Computed values

At the WC level, ordered In0.5Ga0.5AlBSb3 (space group No. 1) (remark: doubtful: it includes the strain energy of another functional's geometry) shows a mixing enthalpy with respect to Cm GaAlBSb$_{3}$ and Cm InAlBSb$_{3}$ of 1.597 meV atom⁻¹.